Calculated properties

## intermetallic Zr3In2Al (No. 123), neutral antisite Al on the Zr sublattice (next to 8 In and 4 Zr), 24-atom cell, from the pure elements
r2SCAN results
defect formation energy: 0.70 eV

## Fe5Ni, (010) film, about 15 Å thick ({110} on the underlying cubic axes), with Cr for the outermost Fe
r2SCAN results
remark: doubtful: the result may owe much to the strain of another method's geometry
net magnetic moment μ: 2.19 μB per atom

## intermetallic Y2Au (No. 62)
r2SCAN results
density of states N(E) averaged over approximately EF ± 0.4 eV: 0.788 states/eV per atom

## Al4Cd3Ga4LiTi4 (No. 42)
HISS results
volume: 16.2 Å³/atom